[r²SCAN with a full core hole] amorphous InGaZnO4, O atom (neighbours Ga at 1.80 Å (which has 4 O), Ga at 1.92 Å (5 O), In at 2.05 Å (6 O); 3.41 Å from the defect) at an O vacancy (charge +2; the missing O was bonded to 2 Ga and 1 Zn; nearest metals Ga at 2.3 Å, Zn at 2.6 Å, Ga at 3.0 Å, Ga at 3.4 Å and Zn at 3.4 Å) (remark: such values missed their lab check; a learned potential made the glass): O K-edge absorption onset shift relative to the same atom without the defect = -0.17 eV, centre-of-gravity shift of the O K-edge absorption spectrum with respect to the same atom in the defect-free cell = 0.04 eV